Simulation summary

HSE06-D3(BJ)//r2SCAN+rVV10 gives the reaction Br* + H* → HBr(g) (recombinative desorption) at the two atoms of one dimer (Si-Br and Si-H) on otherwise Cl-covered Si(001)-2×1 (2.36 nm² cell) (remark: r2SCAN+rVV10 missed its lab check on barriers; the saddle may be that of another motion) an activation energy of 2.52 eV, an activation barrier for the reverse reaction, starting from the adsorbed products of 0.13 eV and an overall Ea (max. rise from any state to a later state, incl. desorption) of 3.11 eV.

r²SCAN gives a pair made of the H interstitial and O-site C in hafnium zirconate (space group Pc) (polar orthorhombic phase, Hf and Zr in alternate (001) planes, charge -1, at a 4-fold site of O, C1 symmetry, local vibrational mode: the 2nd highest of 3, a bend or wag of H across its bond to C) a vibrational frequency in the harmonic approximation of 1017 cm^-1.

vdW-DF2 predicts that CF on Ru(0001)-(1×1)-H with H in fcc hollow sites (molecular adsorption, coverage 0.99 nm⁻²) (remark: not checked against measurements; at best metastable, as a reacted form is lower in r2SCAN+rVV10; a bond of the surface opens) has a ΔE_ads (negative means binding) of -3.34 eV.

HSE06 (partly with r2SCAN force constants) + T-matrix and Boltzmann transport predicts that Si on B's site in BN (space group F-43m) (charge +1, no free-carrier scattering, 1e20 defects/cm³) (remark: the same calculation in r2SCAN missed its lab check on dopants that give free carriers; the defect's scattering is probably a little low) has an average defect scattering rate of 3 THz phonons from the force-constant difference alone of 0.016 ns⁻¹, an average defect scattering rate of 4 THz phonons from the force-constant difference alone of 0.052 ns⁻¹, an average defect scattering rate of 6 THz phonons from the force-constant difference alone of 0.29 ns⁻¹, an average defect scattering rate of 8 THz phonons from the force-constant difference alone of 1.1 ns⁻¹, an average defect scattering rate of 12 THz phonons from the force-constant difference alone of 7.2 ns⁻¹ and an average defect scattering rate of 16 THz phonons from the force-constant difference alone of 36 ns⁻¹.

r2SCAN+rVV10 gives MoOF4 adsorbed on non-crystalline Si3N4 with 4.3 surface NH2 and 4.3 surface NH per square nanometer (cell footprint 1.16 nm²) (remark: not checked against measurements; an electron probably moves on adsorption; one patch of a glass that a learned potential made; the slab has a lower form) an energy change on adsorption of the intact molecule (negative if bound) of -1.54 eV.

optB88-vdW//rev-vdW-DF2 predicts that the deposition reaction IrH(CO)4 + 4 H2O → Ir + 4 CO2 + 9/2 H2 (solid Ir, all other species gaseous) (remark: this method missed its lab check, putting depositions too far uphill) has a ZPE-uncorrected reaction energy (electronic energies only) of -0.54 eV, a ΔG at 200 °C with each gas at 1 bar of -2.71 eV, a ΔG at 300 °C with each gas at 1 bar of -3.01 eV and a ΔG at 400 °C with each gas at 1 bar of -3.33 eV.

optB88-vdW on rev-vdW-DF2 geometries predicts that an ordered monolayer of the thiol C8H18S (R-SH → RS* + H*, R = octyl, H* on a surface anion) on bare wurtzite ZnO(10-10) (areal density 3.98 nm⁻², 2-molecule supercell) (remark: not checked against measurements) has a grafting energy per molecule from the vapour onto the ungrafted surface (favourable when negative) of -2.74 eV.

ωB97M-V/SMD//B3LYP-D4 with no outer waters predicts that aqueous-phase C5H7NO4²⁻ (singlet; ligand, in any protonation state: L-glutamate) has a HOMO energy of -8.970 eV, an energy of the lowest unoccupied molecular orbital (which may be diffuse) of 1.193 eV, a solvation free energy (continuum model) of -866.5 kJ mol⁻¹ and a dipole moment about the center of mass of 11.01 D.

ωB97X-D3(BJ) gives gaseous Rh(PMe3)⁻ (singlet, anion of: (trimethylphosphine)rhodium) (remark: more diffuse functions might bind the anion more; the ion is at best metastable) a Hirshfeld charge on Rh of -0.67 e and a Hirshfeld charge on the trimethylphosphine ligand of -0.33 e.

HSE06 gives interstitial Cu in α-Al2O3 (space group R-3c) (charge +3, spin 1, about S6 symmetry, nucleus: Cu with 6 O at 1.92 Å, part of the defect and with the most spin) (remark: transition-metal guests' couplings missed their lab check; the orbital term is left out, and may be large) a ⁶³Cu anisotropic hyperfine constant b (A∥ = a + 2b) of -8.47 MHz.

r2SCAN+rVV10 predicts that a free-standing (001) film of 6 cation layers cut from non-polar orthorhombic (Pbcn) HfO2 (indexed on a 4.9 × 5.7 × 5.2 Å cell, with 1 H2O taken up on each face per 28 Å² cell) (remark: not checked against measurements) has a cation layer 1–2 spacing (surface layer = 1, avg. of both sides) of 2.618 Å, a cation layer 2–3 spacing (surface layer = 1, avg. of both sides) of 2.606 Å and a cation layer 3–4 spacing (surface layer = 1, avg. of both sides) of 2.600 Å.

r²SCAN gives a Ga atom (bonded to 4 O; 3.47 Å from the defect) at an O vacancy holding two H (charge +2; as one H on metal and a hydroxyl; the missing O was bonded to 2 In and 2 Zn; nearest metals Zn at 1.7 Å, Zn at 1.9 Å, In at 2.9 Å, In at 3.4 Å and Ga at 3.5 Å) in InGaZnO4 (amorphous, quench rate = 270 K/ps) (remark: such values missed their lab check; a learned potential made the glass; includes a lasting rearrangement of the glass) a ⁷¹Ga QCC (C_Q) of -7.5 MHz and a quadrupolar asymmetry parameter ηQ of 0.60.

HSE06 gives C_i near the SiO2/4H-SiC(11-20) interface (defect bonded to 1 O and 1 Si at q = +2 and to 1 O and 2 Si at q = -2, located in amorphous SiO2 2.2 Å from interface 1) (remark: one site in one model; includes a wider rearrangement of the stack; this method missed its lab check) a vertical +1-to-0 level measured from the valence band maximum of 4H-SiC of 1.21 eV, a Franck-Condon shift in the final state of the +1 → 0 charge transition of 0.89 eV, a vertical 0-to-+1 level measured from the valence band maximum of 4H-SiC of -0.14 eV, a Franck-Condon shift in the final state of the 0 → +1 charge transition of 0.46 eV and a ΔQ (+1/0) of 1.4 amu^½ Å.

r2SCAN-D4//PBE0-D3(BJ) predicts that gaseous HfCl2 has an energy of the triplet relative to the singlet of 16.6 kJ mol⁻¹.

r2SCAN+rVV10 predicts that the band of the Si-O stretch of OH bonded to Si (mixed with the motion of the slab's own bonds; the higher in wavenumber of 2 such; one mode per cell) at the reacting site after the step O-H* + Hf(MeCp)2Me(OMe) → O-Hf(MeCp)2(OMe)* + CH4 on α-cristobalite SiO2(101) with 4.9 single silanols per nm² (1.6 nm² cell) (remark: not checked against measurements; the product may have lower forms) has a surface-normal component of the infrared intensity per cell of 11 km/mol.

RPBE//rev-vdW-DF2 gives Al(CH3CH(CH2)CH3)(CH2CHCH2) adsorbed at the Al/Co-terminated (110) face of CoAl (remark: the same calculation in rev-vdW-DF2 missed its lab check) a formation energy relative to Al(s), CH4(g) and H2(g) of 5.32 eV.

RPBE//PBE0-D3(BJ) gives the gas-phase reaction Ni(tmeda)Cl2 → Ni(CH3N(CH2)CH2CH2N(CH3)CH3)Cl + HCl (tmeda: tetramethylethylenediamine) (remark: the same calculation in ωB97M-V missed its lab check on main-group barriers; the saddle lies below the separated products; a bond opens before this saddle, over an unknown barrier) an activation enthalpy at 298 K (one step) of 153.0 kJ mol⁻¹.

RPBE gives bcc Mo asymmetric Σ27 35.4° (1 -4 1)/(-11 -4 5) grain boundary with interstitial C (number 57 of 67 candidate sites, most stable first, ranked by a machine-learned force field, solute areal density 0.79 nm⁻²) (remark: not checked against measurements) a segregation energy vs. lowest-energy bulk site in Mo (E_seg < 0: bound) of -0.35 eV.

vdW-DF2 predicts that SiMe3(OH) adsorbed on bare Co(0001) (coverage 1.19 per nm², intact) has a min. d(O–Co), adsorbate O to surface Co of 2.29 Å.

r2SCAN ΔSCF gives an O atom (neighbours In at 2.03 Å (which has 5 O), In at 2.03 Å (3 O), In at 2.12 Å (5 O); 2.92 Å from the defect) at an O vacancy holding one H (charge +1; as H on metal; the missing O was bonded to 1 In and 2 Zn; nearest metals In at 1.8 Å, Zn at 2.1 Å, Zn at 2.7 Å, In at 3.6 Å and In at 3.6 Å) in In-Zn-O in the amorphous phase (In:Zn at. ratio 5:1) (remark: not checked against measurements; a learned potential made the glass; without the cell's charged background, about 0.2 eV higher per unit of positive charge) a XPS chemical shift ΔEb of the O 1s level relative to its mean in the defect-free film of 0.52 eV.

r2SCAN+rVV10 gives a freestanding (101)-oriented ZrO2 thin film 6 cation layers thick, cut from the ferroelectric orthorhombic Pca2_1 phase (polarization along c, per 37 Å² cell: 3 H2O on each side, 1 H⁺ removed from the positive side and added to the negative side) (remark: not checked against measurements; sensitive to the arrangement of H) a vacuum level step across the film (positive-polarization side minus negative-polarization side) of 1.24 eV and an IP − IP_bare (each from the bulk valence band edge and averaged over both faces) of -0.48 eV.

RPBE//r2SCAN+rVV10 predicts that the reaction SiHCl3(g) → SiHCl2* + Cl* (dissociative adsorption) at the two atoms of one dimer (bare Ge and bare Ge) on otherwise H-passivated Si(001)-2×1 surface (cell cross-section 2.36 nm² parallel to the surface) (remark: r2SCAN+rVV10 missed its lab check on barriers) has a forward reaction barrier from the adsorbed state of 0.50 eV, an apparent activation energy (TS relative to the separated reactants) of 0.65 eV, a reverse barrier of 1.33 eV and an effective energy barrier (largest climb from any state to any later state on the path) of 0.65 eV.

r²SCAN gives the Σ49 (9-14)[11-2] symmetric tilt grain boundary in bcc W (remark: not checked against measurements) a work of separation relative to the crystal's relaxed free surfaces of 5.03 J m-2 and an energy per unit area to cleave the defect-free crystal along the boundary planes of 8.05 J m-2.

r2SCAN+rVV10 gives anatase TiO2 with 1 Zr for Ti in 8 formula units ((001) film at 0% biaxial strain, space group P-42m) (remark: not checked against measurements) an effective coordination number of Zr of 5.9, a maximum zirconium offset with respect to its site in the ideal structure of 0.00 Å and a maximum oxygen offset with respect to its site in the ideal structure of 0.12 Å.

r²SCAN gives interstitial O near the interface of SiO2 on Si(110) (0.7 Å into the Si from interface 1, bonded to 2 Si at charge 0, Fermi level at the VBM of Si, against O2 molecules) (remark: one site in one model; not checked against measurements) a ΔHf (q = 0) of -3.10 eV.

scalar-relativistic r2SCAN predicts that an isolated pair of neutral Be and In atoms (lowest electronic state found) has an E_HOMO at R = 0.125 Å of -6.35 eV, an E_HOMO at R = 0.15 Å of -6.32 eV, an E_HOMO at R = 0.2 Å of -5.63 eV, an E_HOMO at R = 0.25 Å of -4.88 eV, an E_HOMO at R = 0.3 Å of -4.88 eV and an E_HOMO at R = 0.35 Å of -5.00 eV.

LAK on r2SCAN geometries predicts that an In atom (neighbours O at 2.06, 2.17, 2.18 and 2.31 Å; nearest metal Zn at 3.01 Å; 2.12 Å from the defect) with the most spin in its sphere at an O vacancy (charge +1; the missing O was bonded to 3 In and 1 Zn; nearest metals Zn at 2.0 Å, In at 2.1 Å, In at 2.5 Å, In at 3.0 Å and Zn at 3.6 Å) in a-InGaZnO (In:Ga:Zn = 4:2:3) (remark: a learned potential made the glass; it may ionize in a larger cell; this form is never the stable one in HSE06) has a l = 0 component of the spin population in the atom's PAW augmentation sphere of 0.083 electrons, a spin-up minus spin-down p occupancy of the atom's PAW sphere of 0.048 electrons and a net spin of d character in the atom's projector augmented-wave sphere of 0.007 electrons.

PBE0-D3(BJ)//ωB97X-D3(BJ) gives the gas-phase dissociative ionization e⁻ + InMe2(NMe3) → InMe2⁺ + NMe3 + 2 e⁻ (remark: not checked against measurements) a thermodynamic energy threshold E_thr at 0 K of 6.44 eV.

rev-vdW-DF2 predicts that Ge in place of one Ti atom 4.7 Å below the Si-terminated C54-TiSi2(111) surface (axes a < b < c) (remark: this method missed its lab check on pure metals; the clean surface is partly reconstructed) has a ΔE_sub (Ge from Ge(s), Ti to Ti(s)) of 4.27 eV.

r2SCAN-D4//PBE0-D3(BJ) gives the gas-phase reaction Sb(NEtMe)3 + H2O → Sb(NEtMe)2(OH) + HNEtMe (remark: not checked against measurements) a 298 K reaction enthalpy of -32.9 kJ mol⁻¹.

rev-vdW-DF2 gives CH3N adsorbed on Al/Sc-terminated Al3Sc(111) a Bader net charge Q_ads of -1.55 e, a work-function difference between the surface with and without the adsorbate, one adsorbate per 1.16 nm² of -0.30 eV and a highest harmonic vibrational frequency of the adsorbate of 2984 cm^-1.

scalar-relativistic LDA gives a single gas-phase pair of neutral K and Co atoms (lowest-energy electronic solution found, vs. two non-interacting atoms) (remark: not checked against measurements) an energy relative to the separated atoms at R = 0.2 Å of 9661.6 eV, an energy relative to the separated atoms at R = 0.25 Å of 6007.8 eV, an energy relative to the separated atoms at R = 0.3 Å of 3872.9 eV, an energy relative to the separated atoms at R = 0.35 Å of 2589.5 eV, an energy relative to the separated atoms at R = 0.4 Å of 1803.5 eV and an energy relative to the separated atoms at R = 0.45 Å of 1306.5 eV.